Simulation summary

With LDA, we obtain for Y2ZrN3 (space group C2/m) a calculated band gap of 0.00 eV.
With HSE06, we obtain for AlInSe2 (space group Cc) a calculated band gap of 1.75 eV.
With PET-MAD-S 1.6 (machine-learned potential), we obtain for Al4In2N3As3 (space group P3m1) a bulk modulus of 94 GPa.
Calculations on AlAg6Zn (space group P-6m2) (at the lattice parameters of MgAg6Al) with r2SCAN yield a phonon-limited resistivity at 300 K of 8.1 μΩ cm.
Calculations on ZrMg2S4 (space group C2/m) with PBEsol (remark: doubtful) yield a static permittivity of 24.8.
Calculations on Gd6TeO12 (space group R-3) with SOGGA11 yield an energy of formation of -2.69 eV/atom.
With PET-OMAD-S (machine-learned potential), we obtain for CaSr2SbCl3 (space group P4/mmm) a shear modulus (Hill average) of 18.72 GPa, a Young's modulus (Hill average) of 46.82 GPa, an elastic constant C11 of 70.44 GPa, an elastic constant C12 of 7.90 GPa, an elastic constant C13 of 9.59 GPa and an elastic constant C33 of 88.05 GPa.
With PBEsol, we obtain for ZnSiF6 (space group Fm-3m) a volume of 12.8 Å³/atom.
Calculations on CuCo3Ta2 (space group R-3m) with SevenNet-l3i5 (machine-learned potential) (remark: without LO-TO splitting) yield a top optical phonon of 351 cm-1.
With optPBE-vdW, we obtain for Ni2Ge (space group P63/mmc) a volume of 12.1 Å³/atom.
Calculations on Sn4SiGe3 (space group Cm) with r2SCAN yield a lowest optical phonon at the zone centre (negative if imaginary) of 41.71 cm⁻¹.
Calculations on Cu2PdFe (space group P4mm) with PBEsol+DMFT yield a largest lasting moment of a d shell in the paramagnet of 2.610 μB and a largest instantaneous moment of a d shell of 2.786 μB.